Calculated properties

## SbAs (Pnma)
r2SCAN meta-GGA results
E_f: 0.0 eV atom⁻¹

## CdGaAsS (Pmn21)
HSE06 hybrid DFT results
theoretical VBM–CBM gap: 1.5 eV

## tetragonal ZrPd2 (I4/mmm)
r2SCAN meta-GGA results
theoretical density: 9.79 g/cm^3
ΔE vs. competing phases: 11 meV/atom
E_coh: 5.41 eV atom⁻¹
D(E_F): 0.58 per eV per atom

## TiNbO3N (P21)
r2SCAN meta-GGA results
bulk elastic modulus: 216 GPa

## trigonal Cs2RbH3 (P-3m1)
r2SCAN meta-GGA results
theoretical density: 3.74 g/cm^3
ΔE vs. competing phases: 31 meV/atom
E_coh: 1.75 eV atom⁻¹

## orthorhombic CuGaAlF7 (Imma)
HSE06 hybrid DFT results
theoretical VBM–CBM gap: 3.1 eV

## orthorhombic Cr4TiMoN6 (Pmmn)
r2SCAN meta-GGA results
rigidity modulus: 197 GPa
Young's modulus (Y): 482 GPa

## monoclinic Sb3O5F4 (C2/c)
r2SCAN+rVV10 results
E_f: -1.8 eV atom⁻¹

## YBiO2Se (Cmcm)
r2SCAN meta-GGA results
theoretical density: 7.55 g/cm^3
ΔE vs. competing phases: 103 meV/atom
E_coh: 5.12 eV atom⁻¹

## triclinic Na4TeO5 (P-1)
HSE06 hybrid DFT results
theoretical VBM–CBM gap: 4.0 eV

## orthorhombic CsRb2VTe4 (Cmc2_1)
r2SCAN+rVV10 results
a-axis lattice thermal conductivity at 300 K (r2SCAN, phonon BTE): 0.30 W/(m K)
lattice contribution to the thermal conductivity along b at 300 K (Boltzmann transport, r2SCAN meta-GGA): 0.31 W/(m K)
κ_L along c at 300 K (r2SCAN-BTE): 0.39 W/(m K)
cutoff MFP giving half of the total lattice thermal conductivity at 300 K by the BTE with the r2SCAN meta-GGA: 8.5 nm
average lattice thermal conductivity κ_L at 300 K without isotope scattering (Boltzmann transport equation, r2SCAN): 0.34 W/(m K)
τ_4ph⁻¹/τ_tot⁻¹ for heat-carrying modes (r2SCAN-BTE, T = 300 K): 11.0 %

## tetragonal CuAlSi2P4 (I-42m)
HSE06+D3 results
E_f: -0.3 eV atom⁻¹

## monoclinic As2Te2Se (P2_1/c)
r2SCAN+rVV10 results
rigidity modulus: 14 GPa
Young's modulus (Y): 34 GPa

## trigonal BeSnP2 (P3m1)
r2SCAN meta-GGA results
theoretical density: 4.27 g/cm^3
ΔE vs. competing phases: 315 meV/atom
E_coh: 3.44 eV atom⁻¹
D(E_F): 0.26 per eV per atom

## tetragonal Ti5NbSb2 (P-4m2)
r2SCAN+rVV10 results
E_f: -0.4 eV atom⁻¹

## orthorhombic CsPbCl3 (Pnma)
HSE06 hybrid DFT results
theoretical VBM–CBM gap: 3.1 eV